Simulation summary

ordered BeTe0.5Se0.5 (P-4m2, #115)
functional: r2SCAN meta-GGA
remark: signs depend on the cell's orientation
nonlinear optical coefficient d31: 4.78 pm/V

CsGeI3 (R3m, #160)
functional: r2SCAN meta-GGA
remark: signs depend on the cell's orientation
nonlinear optical coefficient d31: 95.5 pm/V
nonlinear optical coefficient d22: -67.6 pm/V
nonlinear optical coefficient d33: 42.7 pm/V

BaTiO3 (C222_1, #20)
functional: r2SCAN meta-GGA
remark: signs depend on the cell's orientation
nonlinear optical coefficient d14: 1.20 pm/V

AgAlTeS (I212121)
functional: r2SCAN meta-GGA
remark: signs depend on the cell's orientation
nonlinear optical coefficient d14: -11.6 pm/V

Ba2SrTi3O9 (Cmm2)
functional: r2SCAN meta-GGA
remark: signs depend on the cell's orientation
nonlinear optical coefficient d33: -11.4 pm/V
nonlinear optical coefficient d31: -9.61 pm/V
nonlinear optical coefficient d32: -9.59 pm/V

BaSn3S4 (Pm, #6)
functional: r2SCAN meta-GGA
remark: signs depend on the cell's orientation
nonlinear optical coefficient d33: -37.6 pm/V
nonlinear optical coefficient d12: 34.5 pm/V
nonlinear optical coefficient d32: 22.4 pm/V
nonlinear optical coefficient d11: 22.0 pm/V
nonlinear optical coefficient d31: 8.24 pm/V
nonlinear optical coefficient d13: 3.52 pm/V

LiBaB9O15 (R3c, #161)
functional: r2SCAN meta-GGA
remark: signs depend on the cell's orientation
nonlinear optical coefficient d31: 0.04 pm/V
nonlinear optical coefficient d33: 0.01 pm/V
nonlinear optical coefficient d22: -0.01 pm/V

RhSbO4 (I41md)
functional: r2SCAN meta-GGA
remark: signs depend on the cell's orientation
nonlinear optical coefficient d33: -62.4 pm/V
nonlinear optical coefficient d31: -32.9 pm/V